First-principles data

formula, symmetry, functional, onset of strong absorption (10 per μm) [eV], reflectance at 589 nm [%], refractive index at 589 nm, extinction coefficient at 589 nm, refractive index at 193 nm, extinction coefficient at 193 nm
Au₂SiO₃, Cc, TM, 2.791, 20.59, 2.653, 0.140, 1.868, 1.075